According to DFT (r2SCAN), Rb2KHfOF5 [I4mm] has a modulus of the potassium nuclear quadrupole coupling e²Qq/h of 1.65 MHz, a highest NQR transition frequency for K of 0.823 MHz, a main component V_zz of the EFG tensor at Hf of -23.9 ×10²¹ V/m², a Hf-site field-gradient asymmetry parameter of 0.00, a modulus of the hafnium nuclear quadrupole coupling e²Qq/h of 1949 MHz and a highest NQR transition frequency for Hf of 418 MHz.
According to r2SCAN with spin–orbit coupling, Rb2LiBrF6 [Pmmn] has an energy separation of the spin-split valence bands of 0.00 meV, a VB spin-splitting coefficient α of 0.00 eV Å, a spin-splitting energy ΔE (CB) of 0.00 meV and a conduction-band spin-splitting coefficient α of 0.00 eV Å.
According to r2SCAN+rVV10, C5H8ClN5O6 [No. 2] has a nearest-neighbour H–N distance of 1.01 Å, a nearest-neighbour C–H distance of 1.08 Å, a nearest-neighbour C–O distance of 1.24 Å, a nearest-neighbour C–N distance of 1.32 Å and a nearest-neighbour O–Cl distance of 1.43 Å.
According to DFT (r2SCAN), Mn2Ni5Sn [Pbam] has a cell volume per atom of 12.5 A^3/atom.